* KYO2 (P63/mmc): r²SCAN net magnetization 0.00 μB per atom
* M'-LuTaO4 (P2/c): r²SCAN+rVV10 net magnetization 0.00 μB per atom